Crystal & Symmetry & Case & Functional & Remark & Result \\
\hline
A15 Mo$_{3}$Ge & - & Mo vacancy ($\mathrm{V_{Mo}}$) diffusion, path: the easiest & r2SCAN on a learned potential's paths & - & activation energy for migration 1.70 eV \\
tetragonal strontium titanate & - & $\mathrm{Al_{i}}$ migration, q = +3 & RPA+ on r2SCAN's orbitals & this method missed its lab check & migration energy E$_{m}$ for 3D transport 0.40 eV \\
zincblende gallium arsenide & - & $\mathrm{Zn_{i}}$ migration, q = +2 & RPA+ on HSE06's orbitals & - & migration energy E$_{m}$ for 3D transport 0.48 eV \\
zincblende zinc selenide & F$\bar{4}$3m & $\mathrm{Sb_{i}}$ migration, q = +1 & r2SCAN & - & migration barrier for 3D percolation 0.54 eV \\
ordered ferroelectric Hf$_{0.5}$Zr$_{0.5}$O$_{2}$ & - & $\mathrm{B_{i}}$ migration, q = +3 & RPA+ on HSE06's orbitals & this method missed its lab check & E$_{mig}$ for diffusion along [1 0 0] 0.80 eV \\
wurtzite aluminum nitride & P6$_{3}$mc & diffusion of Al-site Y via Al vacancies, q = -3 & HSE06 & - & migration barrier within the (0 0 1) plane 2.88 eV; highest TS energy among impurity hops 0.66 eV \\
fluorite-type calcium fluoride & Fm$\bar{3}$m & $\mathrm{H_{i}}$ migration, q = -1 & HSE06 & - & migration barrier for 3D percolation 0.59 eV \\
ordered zincblende In$_{0.5}$Ga$_{0.5}$As & - & diffusion of As-site P via As vacancies, q = +1 & RPA+ on HSE06's orbitals & The program warned of gap_may_close; this method missed its lab check & migration energy within the (0 0 1) plane 2.48 eV \\